Computed values

* tetragonal Zn2PtO4 (P4_122): HSE06 with spin-orbit coupling spin splitting at the valence edge in HSE06 4 meV, Rashba coefficient of the valence edge in HSE06 0.07 eV Å, share of the valence edge's spins on one axis in HSE06 100 %, overall share of the valence edge's spins on one axis in HSE06 100 %, valley splitting of the valence edge in HSE06 0.000 meV
* orthorhombic NaAlSeS (Ima2): r2SCAN+rVV10 volume 21.1 Å³ per atom
* rhombohedral Y2GeI2 (R-3m): r2SCAN+rVV10 mean mass of the heavier carrier 0.92 mₑ
* Cs4Pd3Se2Br6 (C2/m): r2SCAN+rVV10 net moment 0.00 μB per atom
* tetragonal SrPtAl (P4/nmm): r2SCAN with the coupling to phonons Sommerfeld coefficient γ in r2SCAN 6.09 mJ/(mol K²)
* hexagonal Zr5AgSn3 (P6_3/mcm): PBEsol, quasi-harmonic to first order mean linear thermal expansion from 300 to 1000 K by PBEsol 9.8 10⁻⁶/K, mean linear thermal expansion at 300 K by PBEsol 9.4 10⁻⁶/K, mean Grüneisen parameter at 300 K by PBEsol 1.71, thermal pressure coefficient at 300 K by PBEsol 3.28 MPa/K
* NiPtTe2 (R3m): r2SCAN+rVV10 density 9.89 g/cm³, cohesive energy 4.25 eV/atom, states at Fermi level 0.475 per eV per atom
* tetragonal MgHg2ZnS4 (I-4): HSE06 calculated least direct gap 1.94 eV
* orthorhombic PbSnS2 (Pmc2_1): r2SCAN+rVV10, averaged at 300 K mean hole mass 0.54 mₑ
* tetragonal Ag2GaBSe4 (I-4): GW (G₀W₀@r2SCAN) calculated band gap 2.06 eV
* monoclinic MgSiO2(OH)2 (P2_1/c): HSE06 calculated least direct gap 7.27 eV
* marcasite-type OsSb2: r2SCAN electronic permittivity by r2SCAN 18.19
* rhombohedral CsSrF3 (R-3): r2SCAN volume 23.8 Å³ per atom
* tetragonal RaPdHgIn2 (I4mm): PBEsol logarithmic mean energy of the phonons that couple 6.3 meV, London penetration depth without defects 51 nm, coherence length without defects 364 nm, spread of the superconducting gap over the Fermi surface 22 %, product of λ and the phonons' mean square energy 44 meV²
* tetragonal Li2NiH4 (P4/mmm): r2SCAN net moment 0.00 μB per atom
* NaBeF3 (P21): r2SCAN energy of formation -3.31 eV per atom
* Al2S3 (R-3c): r2SCAN volume 17.2 Å³ per atom
* orthorhombic BiMg2O2(PO4) (Pnma): HSE06 calculated least direct gap 5.08 eV, calculated band gap with spin-orbit coupling 4.64 eV
* tetragonal KB5C (P4/nmm): r2SCAN energy of formation -0.20 eV per atom
* cubic NaLi3TiSe4 (P-43m), temperature: 600, doping: 21: scattering in proportion to the density of states in r2SCAN with spin-orbit coupling Seebeck coefficient with 10²¹ electrons per cm³ at 600 K, with scattering in proportion to the density of states -166 μV/K, Seebeck coefficient with 10²¹ holes per cm³ at 600 K, with scattering in proportion to the density of states 142 μV/K
* tetragonal Sr5In3 (I4/mcm): r2SCAN+rVV10 spin polarisation of the current, negative for the minority spin 0.0 %, root-mean-square Fermi velocity 2.94 10⁵ m/s, lowest plasma frequency of any direction 1.96 eV, resistivity times mean free path 37.5 10⁻¹⁶ Ω m², resistivity times mean free path, along the best axis 35.4 10⁻¹⁶ Ω m², resistivity times mean free path, along the worst axis 38.6 10⁻¹⁶ Ω m²
* Ba2BiBrCl6 (Immm): HSE06 calculated band gap 3.05 eV
* hexagonal Tc2OsC (P-6m2): r2SCAN net moment 0.00 μB per atom
* CoTe2 (Pa-3): r2SCAN energy of formation -0.14 eV per atom [lab value: CoTe2 (Pnnm): formation enthalpy = -19.5 kcal/mol (measured at 603-723 K, corrected to 298 K with estimated heat capacity change, emf cell)]
* hexagonal Ti3AuB4 (P-6m2): r2SCAN volume 10.7 Å³ per atom
* TiBCl (P-3m1): r2SCAN+rVV10 volume 13.5 Å³ per atom
* monoclinic NbS2Cl2 (C2/m), temperature: 300: Boltzmann equation in PET-MAD, on a structure that the potential relaxed and DFT didn't mean lattice thermal conductivity at 300 K by the Boltzmann equation in a learned potential 5.44 W/(m K), lattice thermal conductivity in its best direction at 300 K by the Boltzmann equation in a learned potential 10.19 W/(m K), lattice thermal conductivity in its worst direction at 300 K by the Boltzmann equation in a learned potential 0.25 W/(m K), ratio of the best direction's lattice thermal conductivity to the worst's at 300 K by the Boltzmann equation in a learned potential 40.94, mean lattice thermal conductivity with one isotope of each element at 300 K by the Boltzmann equation in a learned potential 5.48 W/(m K), mean width of the phonons, as a share of their frequency, at 300 K by the Boltzmann equation in a learned potential 1.4 %
* rhombohedral AgCN (R3m), start: r²SCAN: GW (G₀W₀@r2SCAN) calculated band gap 5.50 eV
* tetragonal Mn2AlH (I-4m2): r2SCAN volume 11.2 Å³ per atom
* RhF3 (R-3c), temperature: 300: r2SCAN share of the heat-carrying phonons' scattering that is by four-phonon collisions at 300 K by the Boltzmann equation in r2SCAN 10 %, free path beyond which half of the heat is carried at 300 K by the Boltzmann equation in r2SCAN 65.2 nm
* hexagonal SrAuSb (P6_3/mmc): r2SCAN+rVV10 density 8.12 g/cm³, energy above competing phases -133 meV/atom, cohesive energy 3.85 eV/atom, states at Fermi level 0.028 per eV per atom
* hexagonal Zr4Cu3 (P6/mmm): PBE calculated band gap 0.00 eV